First-principles data

Ta2Ni7 (C2/m) | DFT (r2SCAN) | elastic constant (C44) 123 GPa | elastic constant (C55) 44.9 GPa | elastic constant (C66) 124 GPa | elastic constant (C15) -26.4 GPa | elastic constant (C25) 38.7 GPa | elastic constant (C35) -2.2 GPa